DFT results

Crystal, Symmetry, Case, Method, Remark, Result
Sc₈C₃NS₃, R3̄m, "yttrium on the scandium site (6-fold site), 1 out of 16", r²SCAN, -, substitutional energy 0.58 eV
GaAl₂AsSb₂, I4̄m2, "(100) face, slab thickness = 6.4 Å", HISS, -, ionisation energy 5.40 eV
IrAsTe, P2₁3, "(001) face, slab thickness = 15.4 Å", BLYP, -, electron affinity (EA) 4.19 eV
LiAgCl₂, P4̄m2, "neutral chlorine vacancy, 32-atom supercell, referenced to the pure elements", HSE06, -, energy of formation 3.41 eV
RhGaSe₃, P2₁/m, "2D sheet, 1-layer", HSE06+D3, -, average nearest-neighbor distance 2.413 Å; thickness between the outermost atoms 6.886 Å; lattice parameter along the a axis 3.738 Å; cell length b 6.290 Å
CuBiSF2, Cmcm, "(110) surface, 3.7 Å film", PBEsol, -, ionisation energy 5.66 eV
Fr₂BiF₆, P3̄m1, -, r²SCAN, -, lattice parameter along the a axis 6.626 Å; unit cell dimension c 5.100 Å; theoretical density 6.584 g/cc; average nearest-neighbor distance 2.367 Å; minimum atomic pair distance r_min 2.141 Å
Zn₂ZrF₈, C2/m, "(001) face, slab thickness = 12.8 Å", HSE06, -, electron affinity (EA) 2.84 eV
SrMg₃Cu, P2₁/m, -, MACE-MPA-0 (machine-learned potential), -, average volume per atom 25.3 Å^3/atom
SnGeSi₁₄C₄, Pm, -, AM05, doubtful: it includes the strain energy of another functional's geometry, formation enthalpy 0.33 eV atom⁻¹
ScTi₂Zn₆, P6/mmm, "(101̄0) face, slab thickness = 6.4 Å", HSE06, doubtful: it includes the strain energy of another functional's geometry, surface formation energy 1.70 J/m^2
Ta₆Al₇, R3̄m, "(101̄1) face, slab thickness = 4.4 Å", r²SCAN, -, average nearest-neighbor distance 2.594 Å; slab thickness between the outermost nuclei 3.681 Å; minimum atomic pair distance r_min 2.493 Å